LAK on r2SCAN geometries run on a-Ga₂O₃, Ga atom (bonded to 4 O; 3.52 Å from the defect) at interstitial H (charge +1; as a hydroxyl; nearest metals Ga at 2.4 Å, Ga at 2.5 Å, Ga at 2.6 Å, Ga at 2.6 Å and Ga at 2.7 Å) (remark: such values missed their lab check; a learned potential made the glass) finished: NQCC C_Q for Ga-71 = -14.3 MHz
HSE06 on r2SCAN geometries run on low-density a-InGaZnO₄ (ρ = 4.75 g/cm³), Ga atom (bonded to 4 O; 3.38 Å from the defect) at interstitial H (charge +1; as a hydroxyl; nearest metals Ga at 2.4 Å, Zn at 2.6 Å, Ga at 3.2 Å, In at 3.2 Å and Ga at 3.4 Å) (remark: such values missed their lab check; a learned potential made the glass; includes a lasting rearrangement of the glass) finished: NQCC C_Q for Ga-71 = -18.0 MHz
LAK on r2SCAN geometries run on Ga-Zn-O in the amorphous phase (Ga:Zn at. ratio 5:1), Ga atom (bonded to 4 O; to 5 O without the defect; 3.00 Å from the defect) at interstitial H (charge -1; as H on metal; nearest metals Ga at 1.6 Å, Ga at 2.5 Å, Ga at 2.8 Å, Ga at 3.0 Å and Ga at 3.3 Å) (remark: such values missed their lab check; a learned potential made the glass; usually not the lowest form at this charge) finished: NQCC C_Q for Ga-71 = 17.9 MHz
HSE06 on r2SCAN geometries run on amorphous In-Ga oxide (In:Ga = 1:5), Ga atom (bonded to 5 O; 3.79 Å from the defect) at an O vacancy (charge +2; the missing O was bonded to 3 Ga; nearest metals Ga at 2.1 Å, Ga at 2.6 Å, Ga at 2.7 Å, Ga at 3.1 Å and Ga at 3.4 Å) (remark: such values missed their lab check; a learned potential made the glass; includes a lasting rearrangement of the glass) finished: NQCC C_Q for Ga-71 = -13.2 MHz
r²SCAN run on amorphous In-Ga-Zn oxide (In:Ga:Zn = 1:3:2), Ga atom (bonded to 4 O; 3.80 Å from the defect) at interstitial H (charge -1; as a hydroxyl; nearest metals Ga at 2.4 Å, Zn at 2.6 Å, In at 2.9 Å, Zn at 3.0 Å and Zn at 3.0 Å) (remark: such values missed their lab check; a learned potential made the glass; metals trap two of the electrons, and in HSE06 such forms are almost never as stable as charge +1; includes a lasting rearrangement of the glass) finished: NQCC C_Q for Ga-71 = -13.5 MHz, asymmetry parameter η of the electric field gradient tensor = 0.19
HSE06 on r2SCAN geometries run on amorphous In-Ga-Zn oxide (In:Ga:Zn = 2:1:3), Ga atom (bonded to 4 O; 3.85 Å from the defect) at an O vacancy (charge +2; the missing O was bonded to 2 In and 2 Zn; nearest metals Zn at 2.5 Å, Zn at 2.5 Å, In at 2.5 Å, In at 3.0 Å and Zn at 3.1 Å) (remark: such values missed their lab check; a learned potential made the glass) finished: NQCC C_Q for Ga-71 = -9.6 MHz
LAK on r2SCAN geometries run on amorphous In-Ga oxide (In:Ga = 1:2), Ga atom (bonded to 5 O; 3.28 Å from the defect) at interstitial H (charge +1; as a hydroxyl; nearest metals Ga at 2.4 Å, Ga at 2.4 Å, Ga at 2.7 Å, Ga at 2.8 Å and Ga at 3.0 Å) (remark: such values missed their lab check; a learned potential made the glass; includes a lasting rearrangement of the glass) finished: NQCC C_Q for Ga-71 = -13.8 MHz
HSE06 on r2SCAN geometries run on amorphous In-Ga-Zn-O (In:Ga:Zn = 2:2:1), Ga atom (bonded to 4 O; 3.94 Å from the defect) at interstitial H (charge -1; as H on metal; nearest metals Ga at 1.8 Å, In at 2.0 Å, In at 2.7 Å, In at 3.0 Å and Ga at 3.0 Å) (remark: such values missed their lab check; a learned potential made the glass; usually not the lowest form at this charge) finished: NQCC C_Q for Ga-71 = 12.7 MHz
HSE06 on r2SCAN geometries run on amorphous In-Ga-Zn oxide (In:Ga:Zn = 1:2:1), Ga atom (bonded to 4 O; 3.18 Å from the defect) at interstitial H (charge +1; as a hydroxyl; nearest metals Ga at 2.3 Å, Zn at 2.4 Å, Ga at 2.5 Å, Zn at 2.7 Å and Ga at 2.9 Å) (remark: such values missed their lab check; a learned potential made the glass) finished: NQCC C_Q for Ga-71 = -25.7 MHz
r²SCAN run on amorphous In-Ga-Zn oxide (In:Ga:Zn = 1:4:1), Ga atom (bonded to 5 O; 2.83 Å from the defect) at an O vacancy holding one H (charge +1; as H on metal; the missing O was bonded to 3 Ga; nearest metals Ga at 1.8 Å, Ga at 2.3 Å, Ga at 2.8 Å, Ga at 3.0 Å and Ga at 3.1 Å) (remark: such values missed their lab check; a learned potential made the glass) finished: NQCC C_Q for Ga-71 = -15.1 MHz, asymmetry parameter η of the electric field gradient tensor = 0.54